{"compound": "AlAs", "space_group": "F-43m", "system": "Mn on Al's site at the Al core of the perfect 60° dislocation, Burgers vector 1/2⟨110⟩, line along ⟨110⟩, glide plane (111), core structure: glide set, with a 5/7 ring and a single period, one defect per 16.1 Å of line", "method": "r²SCAN", "dNN(Mn) at the dislocation core, q = -1 [Å]": 2.55, "Loewdin partial charge of the manganese atom at the dislocation core, for overall defect charge -1 [e]": 1.10, "m_Hirshfeld(Mn) at the dislocation core, q = -1 [Bohr magnetons]": 4.49, "distance of the lowest-energy site from the dislocation core centre, charge state -1 [Å]": 3.0, "excess Voronoi cell volume in the defect-free core at its preferred segregation site (charge state -1) [%]": 8.4}